- KCuVN2 in P-4m2, -1.5% biaxial strain in the (001) plane, other dimensions held: r2SCAN meta-GGA (remark: doubtful) net magnetic moment 0.20 μB/atom
- Zn$_3$InGaO$_6$ in R3m, #160, pressurized to 10 GPa: DFT (PBE) computed smallest direct gap 1.181 eV
- C54 titanium disilicide, under biaxial strain of +2% in the (001) plane: DFT (PBEsol) density of states within about 0.2 eV of the Fermi level 0.371 states/eV per atom
- AuCo4In3 in P-6m2, at 7.5 GPa: r2SCAN meta-GGA net magnetic moment 0.93 μB/atom